PBEsol predicts that the (10-10) NpIrSn surface (#189) (12.6 Å thick) has a mean nearest-neighbour distance of 2.752 Å, a separation of the film's two opposite outermost atomic planes of 11.06 Å and a shortest interatomic distance of 2.667 Å.